Calculated properties

Formula	Symmetry	Method	Remark	Energy of mixing from Ba2H3NSe6 and Sr2H3NSe6 in the P-62m structure [meV/atom]
BaH3NSe6Sr	No. 190	PBE+D3(BJ)	doubtful: it includes the strain energy of another functional's geometry	5.974